Formula; Symmetry; Theory; Result
(H₂SO₄)₂(N₃S₄)(HSO₄); P1, #1; r2SCAN+D4; formation energy from the elements -0.79 eV atom⁻¹
Ti₂WAl; Fm3̄m, #225; DFT-r2SCAN; cell volume per atom 15.9 Å^3/atom